{"formula": "bromellite (BeO)", "case": "Si substituting for O (SiO)", "xc": "HSE06", "remark": "this charge state isn't settled", "nearest-neighbour Si–Be distance, charge state 0 [Å]": 1.98, "off-center displacement of Si (charge state 0) [Å]": 0.09, "nearest-neighbour Si–Be distance, charge state -1 [Å]": 1.97, "off-center displacement of Si (charge state -1) [Å]": 0.08, "nearest-neighbour Si–Be distance, charge state -2 [Å]": 1.94, "off-center displacement of Si (charge state -2) [Å]": 0.08}